DFT results

interstitial Na near the interface of SiO2 on Si3N4, 4.4 Å into the amorphous Si3N4 from interface 2, bonded to 4 N at charge +1, bonded to 4 N at charge -1
functional: TASK
remark: one site in one model; a metastable level in HSE06; the same calculation in HSE06 missed its lab check
E(+1/0) − EV, with EV of amorphous Si3N4: 2.55 eV
E(0/-1) − EV, with EV of amorphous Si3N4: 1.00 eV